* SiMe3(NHSiMe3) adsorbed on hydroxylated wurtzite ZnO(0001), with 5.6 bridging OH per nm², coverage 0.92 per nm², intact: ωB97M-V//r²SCAN+rVV10 (remark: not checked against measurements; the slab has an unscreened polarization field; a bond of the surface opens) adsorption energy, negative when adsorption is favourable -1.00 eV
* WCl<sub>5</sub> on Ge(100)-(2×1) bearing an OH–H pair on every dimer in the same-side (non-alternating) arrangement along the row, adsorbed as the whole molecule, 0.78 per square nanometre: RPBE-D3//r²SCAN+rVV10 (remark: not checked against measurements; a bond of the surface opens) adsorption energy, negative when adsorption is favourable -1.93 eV